ordered Mo₀.₅W₀.₅Te₂ in P-6m2, #187, 3 GPa | r2SCAN+rVV10 | theoretical band gap 0.6 eV